Calculated properties

DFT (r2SCAN) gives CaAu2Si2 (101) (I4/mmm, no. 139) (top layer Au, then Si and, on the other side, top layer Ca, then Au) an avg. surface energy γ_s of 0.99 J/m² and a directionally averaged mean tensile surface stress f of 0.9 N/m.
r²SCAN+rVV10 predicts that C14H12N4PbS2 (100) (Pc, no. 7) (top layer S (out of HS), then half a layer of C, N and Pb and, on the other side, top layer H, then half a layer of C, N, H (out of HS) and C) has an avg. surface energy γ_s of 0.22 J/m², a filled surface-state position with respect to the VB maximum of 0.20 eV and a directionally averaged mean tensile surface stress f of 0.0 N/m.
DFT (r2SCAN) gives LaMgPtGe2 (101) (I-4m2, no. 119) (top layer half a layer of La, then Mg and, on the other side, top layer half a layer of La, then Pt) an avg. surface energy γ_s of 1.31 J/m² and a directionally averaged mean tensile surface stress f of 0.8 N/m.
DFT (r2SCAN) gives CaPt2O4 (100) (P4_2/mmc, no. 131) (top layer Ca, then PtO4 and, on the other side, top layer PtO4, then CaPt2) an avg. surface energy γ_s of 0.73 J/m² and a directionally averaged mean tensile surface stress f of -0.6 N/m.
DFT (r2SCAN) gives ordered CuGa0.5Al1.5 (101) (P-4m2, no. 115) (top layer GaAl, then 2 Cu and, on the other side, top layer 2 Al, then 2 Cu) an avg. surface energy γ_s of 1.33 J/m² and a directionally averaged mean tensile surface stress f of 0.3 N/m.
DFT (r2SCAN) gives TmMnGe (11-20) (P-62m, no. 189) (top layer Mn, then 2 Tm and, on the other side, top layer 2 Mn, then 3 Ge) an avg. surface energy γ_s of 1.41 J/m² and a directionally averaged mean tensile surface stress f of 0.7 N/m.
DFT (r2SCAN) predicts that Fe3Co4Ga (100) (P4/mmm, no. 123) (top layer FeCo2Ga, then Fe2Co2 and, on the other side, top layer Fe2Co2, then FeCo2Ga) has an avg. surface energy γ_s of 2.50 J/m² and a directionally averaged mean tensile surface stress f of 2.3 N/m.
DFT (r2SCAN) predicts that the (101) surface of Ba2Cu3O4Cl2 (I4/mmm) (ending in Cu over Ba and, on the other side, ending in Ba over O2Cl) has an avg. surface energy γ_s of 0.88 J/m² and a directionally averaged mean tensile surface stress f of -0.2 N/m.
DFT (r2SCAN) gives ScZrIn2 (100) (P4/mmm, no. 123) (top layer 2 In, then ScZr and, on the other side, top layer ScZr, then 2 In) an avg. surface energy γ_s of 1.49 J/m² and a directionally averaged mean tensile surface stress f of 0.6 N/m.
DFT (r2SCAN) gives ordered ZnSn0.5Ge0.5P2 (101) (I-4, no. 82) (top layer half a layer of Zn, then P) an avg. surface energy γ_s of 1.03 J/m² and a directionally averaged mean tensile surface stress f of 1.3 N/m.
DFT (r2SCAN) predicts that the (100) surface of Heusler Ni2MnGe (Fm-3m) (ending in 2 Ni over MnGe and, on the other side, ending in MnGe over 2 Ni) has an avg. surface energy γ_s of 1.83 J/m² and a directionally averaged mean tensile surface stress f of 2.7 N/m.
DFT (r2SCAN) predicts that LaPd6Ga4 (10-10) (P-6m2, no. 187) (top layer half a layer of La, then 2 Pd and, on the other side, top layer half a layer of La, then Pd) has an avg. surface energy γ_s of 1.43 J/m² and a directionally averaged mean tensile surface stress f of 1.5 N/m.
DFT (r2SCAN) gives Sc2AlF9 (10-10) (P-3m1, no. 164) (top layer half a layer of F, then AlF and, on the other side, top layer half a layer of F, then F) an avg. surface energy γ_s of 0.87 J/m², a filled surface-state position with respect to the VB maximum of 0.82 eV and a directionally averaged mean tensile surface stress f of 0.0 N/m.
DFT (r2SCAN) predicts that the (110) surface of Sc6Rh7Al16 (Fm-3m) (ending in half a plane of Al over 2 Sc and, on the other side, ending in half a plane of Al over Sc2Rh3Al8) has an avg. surface energy γ_s of 1.73 J/m² and a directionally averaged mean tensile surface stress f of 2.0 N/m.
DFT (r2SCAN) predicts that the (111) surface of RuSeS (P213) (ending in 3 Se over S and, on the other side, ending in 3 S over Se) has an avg. surface energy γ_s of 1.56 J/m² and a directionally averaged mean tensile surface stress f of 1.6 N/m.
DFT (r2SCAN) predicts that Cu2MnAlSe4 (101) (I-4, no. 82) (top layer half a layer of Cu, then Se and Mn and, on the other side, top layer half a layer of Cu, then Se) has an avg. surface energy γ_s of 0.55 J/m² and a directionally averaged mean tensile surface stress f of 0.0 N/m.
DFT (r2SCAN) predicts that beta-wolfram (100) (top layer 3 W, then W and, on the other side, top layer W, then 3 W) has an avg. surface energy γ_s of 3.61 J/m² and a directionally averaged mean tensile surface stress f of 3.9 N/m. Measurements on W (Im-3m) find a mean surface energy of 2.765 J/m².
DFT (r2SCAN) gives Sc3HfAl8 (0001) (R3m, no. 160) (top layer 3 Al, then Hf and, on the other side, top layer Sc, then Al, Sc, 3 Al and Sc) an avg. surface energy γ_s of 1.44 J/m² and a directionally averaged mean tensile surface stress f of 1.5 N/m.
DFT (r2SCAN) gives Zr9S2 (001) (I4_1/amd, no. 141) (top layer half a layer of Zr, then 4 S and, on the other side, top layer half a layer of Zr, then 2 Zr and 2 Zr) an avg. surface energy γ_s of 1.53 J/m² and a directionally averaged mean tensile surface stress f of 1.9 N/m.
DFT (r2SCAN) gives MoAl4 (001) (Cm, no. 8) (top layer Mo, then 2 Al and, on the other side, top layer 2 Al, then Al) an avg. surface energy γ_s of 1.71 J/m² and a directionally averaged mean tensile surface stress f of 1.0 N/m.
DFT (r2SCAN) gives tetragonal Heusler Rh2FeSb (101) (top layer Sb, then Rh and, on the other side, top layer Rh, then Fe) an avg. surface energy γ_s of 1.55 J/m² and a directionally averaged mean tensile surface stress f of 3.1 N/m.
DFT (r2SCAN) predicts that Y2FeGa8 (100) (P4/mmm, no. 123) (top layer Y2FeGa3, then 5 Ga and, on the other side, top layer 5 Ga, then Y2FeGa3) has an avg. surface energy γ_s of 1.02 J/m² and a directionally averaged mean tensile surface stress f of 1.5 N/m.
DFT (r2SCAN) predicts that SmCu4Ag (111) (F-43m, no. 216) (top layer 3 Cu, then Ag and, on the other side, top layer Sm, then Cu) has an avg. surface energy γ_s of 1.43 J/m² and a directionally averaged mean tensile surface stress f of 1.6 N/m.
DFT (r2SCAN) predicts that Ta6C3N (10-10) (R3, no. 146) (top layer Ta2C (out of Ta6C3N), then Ta6C3N and, on the other side, top layer Ta4C2N (out of Ta6C3N), then Ta6C3N) has an avg. surface energy γ_s of 3.39 J/m² and a directionally averaged mean tensile surface stress f of 0.5 N/m.
DFT (r2SCAN) predicts that HfNiCuSi2 (101) (I-4m2, no. 119) (top layer half a layer of Hf, then Ni and, on the other side, top layer half a layer of Hf, then Cu) has an avg. surface energy γ_s of 2.20 J/m² and a directionally averaged mean tensile surface stress f of 1.2 N/m.
DFT (r2SCAN) predicts that ordered LaNiGe0.5Si0.5 (10-12) (P-6m2, no. 187) (top layer NiGe, then 2 La and, on the other side, top layer NiSi, then 2 La) has an avg. surface energy γ_s of 1.08 J/m² and a directionally averaged mean tensile surface stress f of 0.7 N/m.
DFT (r2SCAN) predicts that NdFe4Al8 (101) (I4/mmm, no. 139) (top layer Al, then Al and Fe2Al2 and, on the other side, top layer NdFe2Al2, then Al) has an avg. surface energy γ_s of 1.75 J/m² and a directionally averaged mean tensile surface stress f of 0.9 N/m.
DFT (r2SCAN) predicts that the (001) surface of Ba2Ag4In3Sn (P-4m2) (ending in half a plane of Ba over In and, on the other side, ending in half a plane of Ba over Ag) has an avg. surface energy γ_s of 0.78 J/m² and a directionally averaged mean tensile surface stress f of -0.4 N/m.
DFT (r2SCAN) predicts that Y3CoSi3 (001) (C2/m, no. 12) (top layer Y, then Si and, on the other side, top layer YSi, then YSi) has an avg. surface energy γ_s of 1.25 J/m² and a directionally averaged mean tensile surface stress f of 2.1 N/m.
r²SCAN+rVV10 gives Ag2HgSnTeSe3 (110) (Cm, no. 8) (top layer half a layer of Te, then Ag and, on the other side, top layer half a layer of Te, then Hg) an avg. surface energy γ_s of 0.47 J/m² and a directionally averaged mean tensile surface stress f of 0.3 N/m.
DFT (r2SCAN) predicts that the (0001) surface of ScCo3Si2 (P6/mmm) (ending in 3 Co over ScSi2 and, on the other side, ending in ScSi2 over 3 Co) has an avg. surface energy γ_s of 2.86 J/m² and a directionally averaged mean tensile surface stress f of 2.4 N/m.
DFT (r2SCAN) gives La2RhAu (001) (Amm2, no. 38) (top layer La, then Rh and, on the other side, top layer La, then Au) an avg. surface energy γ_s of 0.87 J/m² and a directionally averaged mean tensile surface stress f of 1.9 N/m.